| compound | space group | system | theory | remark | calculated band gap E_g [eV] |
|---|---|---|---|---|---|
| CsPRbSbZn2 | P3m1, #156 | (1,1) superlattice | DFT-LDA | - | 0.00 |
| Co4CuMnSn2 | P4/mmm, #123 | (2,2) superlattice | HSE03 | doubtful: it relaxed to a cell whose proportions differ from the given one's by over 8% | 0.00 |